DFT results

crystal; space group; experiment; method; result
TiMoN2; P-6m2; -; r2SCAN; "ρ_calc 7.35 g/cm3; energy above the convex hull of competing phases 164 meV/atom; crystal binding energy relative to isolated atoms 6.05 eV per atom; DOS at E_F 0.44 per eV per atom"
potassium metatitanate; Pnma; K2TiO3 (Cmcm): density = 3.1 g/cm³; r2SCAN+rVV10; "ρ_calc 2.69 g/cm3; energy above the convex hull of competing phases 117 meV/atom; crystal binding energy relative to isolated atoms 5.13 eV per atom"
PdTe2; P-3m1; density = 8.29 g/cm³ (CdI2 type, polycrystal); vdW-DF-cx; "ρ_calc 8.29 g/cm3; energy above the convex hull of competing phases -47 meV/atom; DOS at E_F 0.49 per eV per atom"
CuAlGeSe4; I-4; CuAlGeSe4 (tetragonal): density = 4.75 g/cm³; r2SCAN; "ρ_calc 4.85 g/cm3; energy above the convex hull of competing phases -4 meV/atom; crystal binding energy relative to isolated atoms 3.64 eV per atom"